Computed values

Calculations on AgLiCl₂ (space group R3̄m) (uniaxially strained by +1% along [0001], zero transverse strain) with MACE-MPA-0+D3(BJ) (machine-learned potential) yield a lowest zone-centre optic mode frequency (negative when imaginary) of 68.70 cm⁻¹.